Calculated properties

compound, symmetry, system, method, remark, result
Pd3W, -, "film with its surfaces parallel to the (100) planes, ~9 Å thick ({0001} of the parent hexagonal lattice), outermost Pd replaced by Au", DFT-r2SCAN, -, DOS near E_F (about ±0.2 eV) 0.721 states/eV per atom
PtRu2Ti3, "P4/mmm, no. 123", -, HISS, -, DOS near E_F (about ±0.2 eV) 0.501 states/eV per atom
BiMnCa2O6, "C2/m, no. 12", "(010) face, 11.1 Å thick film", DFT-r2SCAN, not the ground state, DOS near E_F (about ±0.2 eV) 0.130 states/eV per atom; spin polarization near E_F 41.60 %; highest spin magnetic moment among all atomic sites 2.709 Bohr magnetons
NiMn2Cr, "Fm-3m, no. 225", "(110) face, 8.0 Å thick film", DFT-PBEsol, doubtful, DOS near E_F (about ±0.2 eV) 0.863 states/eV per atom; spin polarization near E_F -8.85 %; highest spin magnetic moment among all atomic sites 3.234 Bohr magnetons
In3Au6Sb2, "P21/c, no. 14", "(001) face, 4.9 Å thick film", OFR2, "doubtful: the cells may differ in a second way, such as a distortion that only some of them made, so their differences needn't come from the stated change", DOS near E_F (about ±0.2 eV) 0.277 states/eV per atom
NiCo2Ti2Si4, "P-3m1, no. 164", -, DFT (LDA), -, DOS near E_F (about ±0.2 eV) 0.511 states/eV per atom
AgW7, "Cmmm, no. 65", "(100) face, 7.9 Å thick film", DFT-HSE06, -, DOS near E_F (about ±0.2 eV) 0.571 states/eV per atom
VZr3S8, "R-3m, no. 166", "nanosheet, layer count 2", r2SCAN+D3(BJ), -, DOS near E_F (about ±0.2 eV) 0.284 states/eV per atom; spin polarization near E_F 99.15 %; highest spin magnetic moment among all atomic sites 1.151 Bohr magnetons
MoNb2Hf, "P4/mmm, no. 123", -, TM, -, DOS near E_F (about ±0.2 eV) 1.248 states/eV per atom; average Fermi velocity 4.042 10⁵ m/s
FeMn3, -, "film with its surfaces parallel to the (0001) planes, ~12 Å thick ({0001} of the parent hexagonal lattice), outermost Fe replaced by Co", HISS, -, DOS near E_F (about ±0.2 eV) 0.671 states/eV per atom
NiSn, P63/mmc, "(10-10) surface, 13.6 Å film", DFT-r2SCAN, -, DOS near E_F (about ±0.2 eV) 0.533 states/eV per atom
Y5PtZn4, P4/mmm, "(101) surface, 13.8 Å film", AM05, -, DOS near E_F (about ±0.2 eV) 0.995 states/eV per atom
Cu2Ni3Co, "P-3m1, no. 164", "(0001) face, 6.1 Å thick film", HSE12s, -, DOS near E_F (about ±0.2 eV) 0.343 states/eV per atom; spin polarization near E_F 52.46 %; highest spin magnetic moment among all atomic sites 2.100 Bohr magnetons
TiSTe, "R-3m, no. 166", -, rVV10, -, DOS near E_F (about ±0.2 eV) 0.499 states/eV per atom
Nb9Ta2, "C2/m, no. 12", "(001) face, 18.6 Å thick film", DFT-PBEsol, -, DOS near E_F (about ±0.2 eV) 1.355 states/eV per atom
Cu2BaSi, "P63/mmc, no. 194", -, MGGAC, -, DOS near E_F (about ±0.2 eV) 0.376 states/eV per atom
SnAu2Ba2, "Immm, no. 71", "(100) face, 7.1 Å thick film", DFT-HSE06, doubtful, DOS near E_F (about ±0.2 eV) 0.400 states/eV per atom
AlGaZn2Ca, "Imm2, no. 44", "(100) face, 12.2 Å thick film", DFT-PBEsol, doubtful, DOS near E_F (about ±0.2 eV) 0.424 states/eV per atom
Rh3Al, I4/mmm, -, DFT (LDA), -, DOS near E_F (about ±0.2 eV) 0.888 states/eV per atom; average Fermi velocity 2.144 10⁵ m/s
Cu4La3P4O2, "I4/mmm, no. 139", "(101) face, 11.8 Å thick film", DFT-PBEsol, -, DOS near E_F (about ±0.2 eV) 0.309 states/eV per atom
Zr3Sc2N4, "P-3m1, no. 164", "(10-10) face, 5.6 Å thick film", DFT-r2SCAN, -, DOS near E_F (about ±0.2 eV) 0.592 states/eV per atom
In6NiRh5, "P2/m, no. 10", "(001) face, 13.7 Å thick film", DFT-HSE06, -, DOS near E_F (about ±0.2 eV) 0.301 states/eV per atom
AlCr4, "I4/m, no. 87", -, DFT-PBEsol, -, DOS near E_F (about ±0.2 eV) 0.635 states/eV per atom; Hill shear modulus 127.3 GPa; Young's modulus (Voigt–Reuss–Hill average) 323.8 GPa; elastic constant C11 408.6 GPa; elastic constant C12 143.2 GPa; elastic constant C13 149.3 GPa
Ba6Au2Al, Fmmm, "(100) surface, 8.5 Å film", HISS, -, DOS near E_F (about ±0.2 eV) 0.820 states/eV per atom